Simulation summary

transition-state theory on rev-vdW-DF2//r2SCAN+rVV10 run on germanium (100)-(2×1) whose dimers each hold one SH and one hydrogen, with all SH on the same side of the row, etch step (*Ge)2(*GeH)Ge(SH) + H2O(g) → (*Ge)2(*GeH)Ge(OH) + H2S(g) (H2O replacing SH), site atom Ge initially bonded to S (2.26 Å) and three Ge (2.45, 2.46, 2.50 Å), 1.28 nm² supercell (remark: r2SCAN+rVV10 missed its lab check on barriers) finished: log10 of the rate of crossing the barrier in s⁻¹ (from the gas at 1 Torr, per free site, 25 °C) = -10.5, log10 of the rate of crossing the barrier in s⁻¹ (from the gas at 1 Torr, per free site, 250 °C) = -5.2, log10 of the rate of crossing the barrier in s⁻¹ (from the gas at 1 Torr, per free site, 600 °C) = -2.3, log10 of the rate constant of crossing the barrier in s⁻¹ (from the adsorbed state, 25 °C) = -6.2, log10 of the rate constant of crossing the barrier in s⁻¹ (from the adsorbed state, 250 °C) = 1.4, log10 of the rate constant of crossing the barrier in s⁻¹ (from the adsorbed state, 600 °C) = 5.5
transition-state theory on r2SCAN+rVV10 run on bare siloxane-terminated α-quartz SiO2(0001), reaction ZrCl4 → ZrCl3* + Cl* (dissociative adsorption), in-plane supercell area of 1.44 nm² (remark: this method missed its lab check on barriers; may be largely strain) finished: log10 of the rate of crossing the barrier in s⁻¹ (from the gas at 1 Torr, per free site, 100 °C) = -47.0, log10 of the rate of crossing the barrier in s⁻¹ (from the gas at 1 Torr, per free site, 200 °C) = -37.0, log10 of the rate of crossing the barrier in s⁻¹ (from the gas at 1 Torr, per free site, 300 °C) = -30.4, log10 of the rate of crossing the barrier in s⁻¹ (from the gas at 1 Torr, per free site, 400 °C) = -25.7, log10 of the rate constant of crossing the barrier in s⁻¹ (from the adsorbed state, 100 °C) = -40.4, log10 of the rate constant of crossing the barrier in s⁻¹ (from the adsorbed state, 200 °C) = -29.4